We ran GGA-PBEsol on Cs3Li2Br5 [Imm2] and found that its mean electron effective mass is 0.32 electron masses. When tetragonal CdZn2S3 [I-4m2] (biaxial ε_∥ = -1.5%, (001) plane) is calculated with Stillinger-Weber (force field), the volume is 21 Å³ per atom.